First-principles data

Compound & Space group & Theory & Result \\
\hline
BaSm2PtO5 & P4/mbm & r²SCAN & shear modulus G 62.2 GPa; modulus of elasticity in tension 163 GPa; Poisson's ratio 0.31; density 8.97 g/cm³; bulk modulus under hydrostatic loading 143 GPa; AU 0.26 \\
potassium isocyanate & Ima2 & r²SCAN & electron effective mass me* along the a direction 0.52 mₑ; electron mass parallel to the b-axis 0.65 mₑ; electron effective mass along the c axis 0.66 mₑ \\
Ba2Pt & Fm-3m & r²SCAN & average net Bader charge per Ba atom 1.03 e; average net Bader charge per Pt atom -2.06 e \\
Nb3Cr8Al & R3m & r²SCAN & occupation n_4d per Nb atom 4.2; EF-referenced center of mass of the occupied Nb 4d partial DOS -2.29 eV; occupation n_3d per Cr atom 5.2; EF-referenced center of mass of the occupied Cr 3d partial DOS -2.05 eV; occupation n_3p per Al atom 2.3; EF-referenced center of mass of the occupied Al 3p partial DOS -3.24 eV \\
Ag3Bi3MnSe8 & R-3m & HSE & calculated electronic band gap 0.00 eV \\
CdSb-type zinc monoarsenide & - & r²SCAN shifted to the HSE06 gap & calculated onset–gap separation (E_onset − E_gap) 0.50 eV; direct optical absorption onset E_onset at 10 μm⁻¹ 1.87 eV; α_dir(589 nm) 14 per μm; η_max of an ideal 0.5 μm thick solar cell (direct transitions only) 18.2 % \\
TiAsS & Immm & r²SCAN & solar absorptance αs (opaque) 49 %; daylight transmission at 10 nm thickness 21 %; width of the hyperbolic frequency range 0.00 eV; average interband dielectric loss factor ε″ over the 800–2500 nm band 16 \\
SrScPt2 & R-3m & r²SCAN & σ_abs/V for a small spherical nanoparticle in water at λ = 400–700 nm 17 μm²/μm³; σ_abs/V for a small spherical nanoparticle in water at λ = 700–1350 nm 6.3 μm²/μm³ \\